Computed values

crystal & symmetry & functional & remark & mixing energy relative to MgHfIr$_2$ and InHfIr$_2$ in the Fm$\bar{3}$m structure [meV/atom] \\
\hline
Mg2InHf3Ir6 & Immm & LDA & doubtful: it includes the strain energy of another functional's geometry & 18.92 \\